Simulation summary

MS0 gives Ga3BP4 (P-4m2) a formation enthalpy of -0.3 eV per atom.
HSE gives PdFeOTe (P4/nmm) (-1.5% uniaxial strain along [110]) (remark: doubtful: it relaxed to a cell whose proportions differ from the given one's by over 8%) a total magnetic moment per atom of 1.1 μ_B/atom.
r²SCAN predicts that ScBiS3 (R3c) (+0.8% uniaxial strain along [1-100]) has an energy relative to the unstrained structure of 0.303 meV per atom and a tension-positive uniaxial stress of 0.503 GPa.
BLYP gives Mn7S3Te4 (Imm2) (remark: not the ground state) a total magnetic moment per atom of 2.4 μ_B/atom.
BEEF-vdW gives Mg2AgAlSe4 (I-42m) (+2.4% biaxial strain in the (001) plane) a volume of 27 A^3/atom.
GGA-PBEsol gives NiCuAg3 (Cm) (at 4 GPa) a volume of 14 A^3/atom.
GGA-PBEsol gives CaZrO3 (R3c) a static dielectric constant ε0 of 23. When CaZrO3 (perovskite, Pnma) is measured, the static permittivity is 28 (ceramic).
PET-OMAD-S (machine-learned potential) gives NiAs-type CoSb an elastic stiffness c44 of 96.22 GPa, a Poisson's ratio (Hill) of 0.283, a longitudinal sound velocity vl (polycrystalline) of 4.976 km/s, a polycrystalline transverse sound velocity of 2.737 km/s and a θD from the mean sound velocity of 358.5 K.
LDA gives Bi2VO5 (Cmc2_1) (remark: doubtful) a formation enthalpy of -1.8 eV per atom.
r²SCAN gives HfS2BrCl (P1) (remark: doubtful: it includes the strain energy of another functional's geometry) a formation enthalpy of -1.5 eV per atom.
AM05 gives Ti4RhPd (P4/mmm) (-3% biaxial strain in the (001) plane) a DOS within ~0.2 eV of EF of 0.667 states/eV per atom, an energy relative to the unstrained structure of 15.20 meV per atom and an average in-plane stress (tensile positive) of -4.570 GPa.
HSE predicts that YAgPb2S4 (P2/m) has a calculated direct band gap of 1.942 eV.
PET-OMAD-S (machine-learned potential) gives HfPdSi (P-6m2) a K0 of 159 GPa.
HSE06+BSE gives Cd2Si3GeO10 (P-1) a refractive index at λ = 589 nm from the Bethe–Salpeter equation of 1.927.
HSE gives NaLi3B2F10 (C2/m) (+1% biaxial strain in the (001) plane) a calculated direct band gap of 9.570 eV, an energy relative to the unstrained structure of 0.607 meV per atom and an average in-plane stress (tensile positive) of 0.876 GPa.
GGA-PBEsol predicts that Na2CaHfTe4 (P2/m) has a K0 of 31 GPa.